{"formula": "gaseous MoOCl(NEtMe)", "case": "name: chloro(ethylmethylamido)oxomolybdenum", "xc": "ωB97M-V//ωB97X-D3(BJ)", "remark": "not checked against measurements", "anion vertical detachment energy [eV]": 1.48}
{"formula": "gaseous RuHF", "case": "name: fluorohydridoruthenium", "xc": "PBE0-D3(BJ)//ωB97X-D3(BJ)", "remark": "not checked against measurements", "anion vertical detachment energy [eV]": 1.87}
{"formula": "gaseous W(NH2)", "case": "name: amidotungsten", "xc": "PBE0-D3(BJ)//ωB97X-D3(BJ)", "remark": "not checked against measurements", "anion vertical detachment energy [eV]": 0.72}
{"formula": "gaseous HfF2(OH)2", "case": "name: difluorodihydroxohafnium", "xc": "B2GP-PLYP-D3(BJ)//ωB97X-D3(BJ)", "remark": "not checked against measurements; the ion is at best metastable", "anion vertical detachment energy [eV]": 1.59}
{"formula": "gaseous S2F2", "case": "name: disulfur difluoride", "xc": "CCSD(T)//ωB97X-D3(BJ)", "remark": "not checked against measurements", "anion vertical detachment energy [eV]": 3.09}
{"formula": "gaseous Ni(N2)", "case": "name: (dinitrogen)nickel", "xc": "ωB97M-V//ωB97X-D3(BJ)", "remark": "not checked against measurements; an electronic state is unsure", "anion vertical detachment energy (the anion is in loosely held pieces) [eV]": 0.92}
{"formula": "gaseous AlH3(PMe3)", "case": "name: trihydrido(trimethylphosphine)aluminium", "xc": "r2SCAN-D4//ωB97X-D3(BJ)", "remark": "not checked against measurements; the ion is at best metastable", "anion vertical detachment energy (the anion is in loosely held pieces) [eV]": 1.42}
{"formula": "gaseous VO2Br", "case": "name: bromodioxovanadium", "xc": "B2GP-PLYP-D3(BJ)//ωB97X-D3(BJ)", "remark": "not checked against measurements; the double hybrid and the other functionals disagree", "anion vertical detachment energy [eV]": 2.41}
{"formula": "gaseous ZrEtCl", "case": "name: chloro(ethyl)zirconium", "xc": "B2GP-PLYP-D3(BJ)//ωB97X-D3(BJ)", "remark": "not checked against measurements; spin-contaminated", "anion vertical detachment energy [eV]": 0.87}
{"formula": "gaseous CH2I2", "case": "name: diiodomethane", "xc": "PBE0-D3(BJ)//ωB97X-D3(BJ)", "remark": "not checked against measurements; not a one-electron transition, so may not be a spectrum's first strong band", "anion vertical detachment energy (the anion is in loosely held pieces) [eV]": 3.22}
{"formula": "gaseous SOCl", "case": "name: chlorooxosulfur", "xc": "PBE0-D3(BJ)//ωB97X-D3(BJ)", "remark": "not checked against measurements; a ground state's spin is unsure", "anion vertical detachment energy [eV]": 4.02}
{"formula": "gaseous HfBr(NMe2)", "case": "name: bromo(dimethylamido)hafnium", "xc": "B2GP-PLYP-D3(BJ)//ωB97X-D3(BJ)", "remark": "not checked against measurements", "anion vertical detachment energy [eV]": 0.84}
{"formula": "gaseous RhCl2(OH)", "case": "name: dichloro(hydroxo)rhodium", "xc": "PBE0-D3(BJ)//ωB97X-D3(BJ)", "remark": "not checked against measurements", "anion vertical detachment energy [eV]": 3.68}
{"formula": "gaseous PH(NH2)", "case": "name: amidohydridophosphorus", "xc": "PBE0-D3(BJ)//ωB97X-D3(BJ)", "remark": "not checked against measurements", "anion vertical detachment energy [eV]": 0.88}
{"formula": "gaseous VF4", "case": "name: vanadium tetrafluoride", "xc": "PBE0-D3(BJ)//ωB97X-D3(BJ)", "remark": "not checked against measurements", "anion vertical detachment energy [eV]": 3.87}
{"formula": "gaseous Mo(NtBu)", "case": "name: (tert-butylimido)molybdenum", "xc": "B2GP-PLYP-D3(BJ)//ωB97X-D3(BJ)", "remark": "not checked against measurements; spin-contaminated", "anion vertical detachment energy [eV]": 0.89}
{"formula": "gaseous TiCl2(OH)2", "case": "name: dichlorodihydroxotitanium", "xc": "CCSD(T)//ωB97X-D3(BJ)", "remark": "not checked against measurements; a large triples correction", "anion vertical detachment energy [eV]": 2.41}
{"formula": "gaseous Co(tmeda)", "case": "name: (tetramethylethylenediamine)cobalt", "xc": "PBE0-D3(BJ)//ωB97X-D3(BJ)", "remark": "not checked against measurements", "anion vertical detachment energy (the anion is in loosely held pieces) [eV]": 0.85}
{"formula": "gaseous Cr(CO)2", "case": "name: dicarbonylchromium", "xc": "ωB97M-V//ωB97X-D3(BJ)", "remark": "not checked against measurements; a ground state's spin is unsure; spin-contaminated", "anion vertical detachment energy [eV]": 0.99}
{"formula": "gaseous ZnEt2(SMe2)", "case": "name: (dimethyl sulfide)diethylzinc", "xc": "ωB97M-V//ωB97X-D3(BJ)", "remark": "not checked against measurements; more diffuse functions might bind the anion more; the ion is at best metastable", "anion vertical detachment energy (the anion is in loosely held pieces) [eV]": 0.12}
{"formula": "gaseous C6HF5", "case": "name: pentafluorobenzene", "xc": "B2GP-PLYP-D3(BJ)//ωB97X-D3(BJ)", "remark": "not checked against measurements", "anion vertical detachment energy [eV]": 1.34}
{"formula": "gaseous AsI2", "case": "name: arsenic diiodide", "xc": "r2SCAN-D4//ωB97X-D3(BJ)", "remark": "not checked against measurements; a ground state's spin is unsure; probably a little low, as the bonds to iodine come out too short", "anion vertical detachment energy [eV]": 1.92}
{"formula": "gaseous OsCl", "case": "name: osmium monochloride", "xc": "ωB97M-V//ωB97X-D3(BJ)", "remark": "not checked against measurements", "anion vertical detachment energy [eV]": 2.33}
{"formula": "gaseous RhMe3", "case": "name: trimethylrhodium", "xc": "ωB97M-V//ωB97X-D3(BJ)", "remark": "not checked against measurements; spin-contaminated", "anion vertical detachment energy [eV]": 1.83}